First-principles data

In₆TeO₁₂ [R3̄] / r²SCAN / clamped-ion permittivity ε_∞ computed with the r2SCAN functional 4.32
SbAs₃Te₆ [P2₁/m] / r²SCAN / clamped-ion permittivity ε_∞ computed with the r2SCAN functional 24.86